compound, space group, system, method, remark, result
aqueous [Ce(CO3)(H2O)7]⁺ ion, -, "capped square antiprismatic, doublet, ligand bound by 2 O; ligand, in any protonation state: carbonate", B3LYP-D4/C-PCM with no outer waters, -, d_min(Ce–O_ligand) 2.428 angstrom; longest bond from Ce to a ligand O atom 2.459 angstrom; shortest Ce–Ow bond distance 2.616 angstrom; length of the longest cerium–water bond 2.669 angstrom
YCl(NiPr2) + Cl⁻ channel of DEA to gaseous YCl2(NiPr2), -, -, B2GP-PLYP-D3(BJ)//ωB97X-D3(BJ), not checked against measurements, thermodynamic threshold (T = 0 K) 1.98 eV
monoclinic HfO2, "P21/c, no. 14", "tin–yttrium defect pair (Sn_{Hf}–Y_{Hf}), charge 0, spin 1/2, about C1 symmetry, nucleus: Y with 7 O at 2.15 to 2.39 Å, part of the defect, 4.5 Å from the atom with the most spin", DFT-HSE06, the isotropic part lacks core polarization, ⁸⁹Y isotropic hyperfine coupling constant -10.8 MHz; axial component b of the ⁸⁹Y hyperfine tensor (where A∥ = a + 2b) -2.60 MHz
luzonite-type AlGa3As4, -, "gold-for-gallium substitution (Au_{Ga}), ordered alloy", DFT-r2SCAN, this charge state isn't settled, "closest gold–arsenic distance, charge state 0 2.51 angstrom; Au displacement from the ideal lattice site, charge state 0 0.01 angstrom"
"Br-adsorbed Pd(111) (θ = 15.3 Br/nm², initially adsorbate-free surface)", -, "reaction HBr(g) → Br(surface) + 1/2 H2(g), 0.79 nm^2 surface supercell", RPBE//r2SCAN+rVV10, "r2SCAN+rVV10 missed its lab check; a rebuilt layer, which a real surface needn't reach; its electronic state is in doubt; r2SCAN+rVV10's magnetism here may be an artefact", "coverage-averaged reaction energy, 0 → this coverage -0.09 eV"
a-In-Zn-O (cation ratio In:Zn = 5:1), -, "O atom (bonded to 4 In; 3.06 Å from the defect) at interstitial H (charge -1; as H on metal; nearest metals In at 1.8 Å, In at 2.3 Å, In at 2.4 Å, In at 3.6 Å and In at 3.7 Å)", DFT-r2SCAN, such values missed their lab check; a learned potential made the glass; usually not the lowest form at this charge; includes a lasting rearrangement of the glass, ¹⁷O quadrupole coupling constant (C_Q) 2.08 MHz; electric field gradient asymmetry parameter 0.52
a-In-Zn-O (cation ratio In:Zn = 1:2), -, "O atom (bonded to 2 In and 2 Zn; 3.29 Å from the defect) at an O vacancy (charge 0; the missing O was bonded to 2 In and 2 Zn; nearest metals In at 1.7 Å, Zn at 2.1 Å, Zn at 2.4 Å, In at 2.6 Å and Zn at 3.2 Å)", DFT-r2SCAN, not checked against measurements; a learned potential made the glass; it may ionize in a larger cell; with the core hole its sign may differ, initial-state ΔBE(O 1s) vs. the O mean in the defect-free film 0.00 eV; initial-state ΔBE(O 1s) vs. the same atom without the defect 0.14 eV
excess Ir atom in non-crystalline AlN, -, "net charge +1, mean of the cells", PBEsol on r2SCAN geometries, not checked against measurements; a learned potential made the glass; a lower path may be missing; an electronic state is unsure, diffusion barrier for 10 Å of travel starting at the global-minimum site 3.51 eV